Calculated properties

## the reaction cyclo[CCHCHCHCH]* → cyclo[CCCHCHCH]* + H* on Al/Ni-terminated NiAl(110)
r2SCAN+rVV10//rev-vdW-DF2 results
remark: the same calculation in rev-vdW-DF2 missed its lab check
energy barrier for the surface reaction from the adsorbed initial state: 0.71 eV

## 4H-SiC in P63mc, vacancy of C next to a vacancy of C, on the quasi-cubic site of C and the quasi-cubic site of C, net spin 1 μB at charge +1 and 0 μB at charge 0
hybrid DFT (HSE06) results
remark: such values missed their lab check
Franck–Condon energy E_FC in final charge state +1, from the ground-state geometry of initial charge state 0: 0.47 eV
electron–phonon coupling strength (Huang–Rhys factor) in charge state +1, from the geometry of charge state 0: 9.1
accepting-mode phonon energy ħΩ for charge state +1, along the +1/0 configuration coordinate: 45 meV
Franck–Condon energy E_FC in final charge state 0, from the ground-state geometry of initial charge state +1: 0.50 eV
electron–phonon coupling strength (Huang–Rhys factor) in charge state 0, from the geometry of charge state +1: 8.9
accepting-mode phonon energy ħΩ for charge state 0, along the +1/0 configuration coordinate: 51 meV

## Al3Ta(110) slab with one Ti atom substituted at the Ta site 4.0 Å below its Al-terminated surface
BEEF-vdW on rescaled rev-vdW-DF2 geometries results
remark: the same calculation in rev-vdW-DF2 missed its lab check on pure metals
substitution energy of Ti for Ta relative to bulk Ti and bulk Ta: -0.31 eV

## PtSi in Pnma, P on Si's site
RPBE results
remark: not checked against measurements; the crystal distorts easily, so it may depend on the cell
defect formation energy relative to the lowest-energy P site at the Pt-rich limit where a native defect becomes spontaneous: 0.00 eV
defect formation energy relative to the lowest-energy P site at the Si-rich limit where a native defect becomes spontaneous: 0.05 eV
defect formation energy relative to the lowest-energy P site, with chemical potentials halfway between their extremes: 0.00 eV

## amorphous HfO2 with 6.7×10¹⁴ OH/cm², reaction OH* + pyrrole → NC4H4* + H2O, 1.19 nm² surface unit cell
optB88-vdW//r2SCAN+rVV10 results
remark: not checked against measurements; one patch of a glass that a learned potential made
energy change of reaction from isolated reactants to adsorbed products: -0.37 eV
reaction energy from the separated reactants to the separated products: 0.67 eV
ΔE_rxn (separated reactants → separated products, surface annealed): 0.19 eV
desorption energy of the gaseous by-product: 1.04 eV

## bare Ru(0001) vs. methylated a-SiO2 as a SiOCH model (2.8 nm⁻² Si-CH3, 1.4 nm⁻² OH), initial uptake of tricarbonyl(2,3-dimethylbutadiene)ruthenium after the inhibitor bis(dimethylamino)dimethylsilane (100 Pa; a full layer wherever it stays), gas-phase precursor at a pressure of 10 Pa
transition-state theory on rev-vdW-DF2//r2SCAN+rVV10 (no better than guessing on published processes) results
remark: this method missed its lab check on sticking probabilities; first steps on ideal surfaces, not a film's selectivity; one patch of a glass that a learned potential made; the slab may have a lower form; this approach missed its lab check on selectivity; uptake on Ru(0001) may be too high; uptake on SiOCH may be too high
lg of the substrate-to-substrate uptake rate ratio, Ru(0001) divided by SiOCH, T = 150 °C: 3.0
lg of the substrate-to-substrate uptake rate ratio, Ru(0001) divided by SiOCH, T = 250 °C: 2.4
lg of the substrate-to-substrate uptake rate ratio, Ru(0001) divided by SiOCH, T = 350 °C: 2.0

## Si on N's site in free-standing monolayer h-BN
r2SCAN+rVV10 results
remark: the conduction band edge is a weakly bound state; such values missed their lab check
(+/0) level's depth below the conduction band minimum: 5.44 eV
(0/-) level's depth below the conduction band minimum: 2.51 eV

## H_O (one H on an O site) in amorphous In-Ga-Zn oxide with In:Ga:Zn = 5:1:6, averaged across sites
hybrid DFT (HSE06) results
remark: a learned potential made the glass; not checked against measurements; the RPA puts such levels lower in energy; leaves out sites that trap nothing, so probably too deep for the whole film; some of its traps are shallow in r2SCAN, and may ionise in a larger cell
(+/-) level's depth below the conduction band minimum: -1.03 eV
E_C − ε(+1/-1) after any downhill hop in each charge state: -1.18 eV

## NbOBr⁺ + O + 2e⁻ channel in electron ionization of gaseous NbO2Br
r2SCAN-D4//ωB97X-D3(BJ) results
remark: not checked against measurements
thermodynamic threshold energy at 0 K: 14.62 eV

## bare Mo(110), reaction MoCl5 → MoCl4* + Cl* at a full inhibitor layer of butanal (bound by butanal → C4H7O* + ½ H2; 5.9 per nm²), less one molecule per cell,, 1.54 nm² cell
r2SCAN+rVV10 results
remark: not checked against measurements; the inhibitors move aside, over an unknown barrier; the top may be a constrained point on the way into the layer
E_TS − E(separated reactants): -1.01 eV

## (0001) face of ruthenium with 25% of its hcp hollows filled by oxygen in a 2×2 superstructure, surface O atom (bonded to 3 Ru, and to Mo of the adsorbate; 0.3 Å above the adsorbate-free surface's top heavy atom) beside intact adsorbed MoO2Cl2, surface concentration Γ = 0.99 nm⁻²
RPBE ΔSCF on r2SCAN+rVV10 geometries results
remark: its lab check passed, but had no case like this; at best metastable, as a reacted form is lower
O 1s BE (vs. E_F, one-point calibration to experiment): 530.57 eV

## pristine Cu(111), C atom (bonded to 3 F, and to Cu of the surface) of intact adsorbed CF3, surface concentration Γ = 1.14 nm⁻²
PBEsol ΔSCF on r2SCAN+rVV10 geometries results
remark: not checked against measurements
E_B(C 1s) + Φ(adsorbate-free surface) − E_B(C 1s of C bonded to 4 H in gas-phase CH4): 3.12 eV